Calculated properties

- monoclinic TeAsI (P21/m, monoclinic): LDA theoretical electronic band gap 0.86 eV
- monoclinic Ga2S3 (Cc, monoclinic): TASK theoretical electronic band gap 3.22 eV; vs expt.: band gap = 3.4 eV
- orthorhombic Cd2Zn2S2SeTe (Fmm2, orthorhombic): PBE0 theoretical electronic band gap 2.40 eV
- AlSe, nanosheet, ε_biax = -1% in plane: rev-vdW-DF2 theoretical electronic band gap 2.13 eV
- trigonal Zr4S5Se2Te (P3m1, trigonal), at 2 GPa: rMGGAC theoretical electronic band gap 0.00 eV
- cubic Rh3Pu (Pm-3m, cubic), +3.6% (111) biaxial strain, out-of-plane dimension fixed: r2SCAN+SOC theoretical electronic band gap 0.00 eV; vs expt.: unstrained Rh3Pu (AuCu3 type, Pm-3m): band gap = 0 eV (metallic, no gap)
- monoclinic MoTa2Ge2Si4 (C2, monoclinic), at 6 GPa: PBEsol theoretical electronic band gap 0.00 eV
- W2Re2S5Te3 (P3m1), -2% biaxial strain in the (0001) plane: HSE06+D3(BJ) theoretical electronic band gap 0.00 eV